Calculated properties

1. HfCoZn (space group Cmcm), +0.75% uniaxial strain along [100]: HSE06 theoretical band gap 0.00 eV
2. Be2SSe (space group P-4m2), -1% biaxial strain in the (100) plane: r²SCAN volume 15.6 Å³/atom
3. La3ScS (space group Pm-3m): SCAN theoretical band gap 0.00 eV
4. AsCl2Br (space group No. 1), 8 GPa: r2SCAN+D3(BJ) volume 22.4 Å³/atom
5. HfTa2N (space group P4/nmm): r2SCAN+D3(BJ) formation energy -0.94 eV/atom
6. Hf2CSb (space group No. 166), in the unit cell of Ti2CSb: PBEsol resistivity from phonons at 300 K (in the basal plane) 16.62 μΩ cm, resistivity from phonons at 300 K (along c) 34.82 μΩ cm, electron-phonon coupling constant λ 0.561, electrons' mean free path at 300 K 5.331 nm
7. W2Nb (space group No. 65): r2SCAN+D3(BJ) density of states within about 0.2 eV of the Fermi level 0.413 states/eV per atom
8. Li4HCl2Br (space group No. 10): r²SCAN lowest optical phonon at the zone centre (negative if imaginary) -137.9 cm⁻¹, mean electronic relative permittivity 3.004, long-wavelength refractive index (mean over directions) 1.733
9. K3La3S3Te2Se (space group No. 8): MACE-MPA-0 (machine-learned potential) bulk modulus 29 GPa
10. Mg3BAsO3 (space group No. 194): PBEsol volume 13.5 Å³/atom
11. Ge3S5Se (space group Cm): HSE06 theoretical band gap 0.93 eV
12. L12 NiPt3: LDA (remark: doubtful) spin polarisation near the Fermi level -38.62 %
13. FrRb2Ag3Sb2 (space group No. 166): PBEsol electron effective mass 0.27 m_e
14. GaAlNAs (space group No. 17), +2% isotropic strain within the (010) plane: LDA (remark: doubtful: the average over energy may be far from the value at the Fermi level itself, and can even change the other way) density of states within about 0.2 eV of the Fermi level 0.165 states/eV per atom
15. LaIrGa3 (space group I4mm): HSE06 theoretical band gap 0.00 eV
16. RbO2Cl (space group No. 63): PBEsol (remark: without LO-TO splitting) highest zone-center phonon 822 cm-1
17. Ru3As2 (space group No. 164): rMS-RPBEl theoretical band gap 0.00 eV
18. MgCd2S2Te (space group No. 156): HSE06 lowest optical phonon at the zone centre (negative if imaginary) 35.16 cm⁻¹
19. NiAs-type TiSe, -2% isotropic strain within the (11-20) plane: HISS theoretical band gap 0.00 eV
20. AlAsO4 (space group Cmmm): LDA (remark: doubtful: it includes the strain energy of another functional's geometry) formation energy -2.38 eV/atom [experiment: AlAsO4 (P3121): formation enthalpy = -1431.1 kJ/mol (298.15 K)]
21. CaC4Se4 (space group No. 141): r²SCAN (remark: doubtful) electron effective mass 0.64 m_e
22. NbGeSe (space group No. 129): optPBE-vdW (remark: doubtful: the cells may differ in a second way, such as a distortion that only some of them made, so their differences needn't come from the stated change) volume 18.4 Å³/atom
23. ordered CdS0.5Se0.5 (space group No. 141), +1.5% isotropic strain within the (001) plane: HISS volume 21.8 Å³/atom
24. TlGaSSe (space group No. 186): vdW-DF3-opt2 formation energy -0.34 eV/atom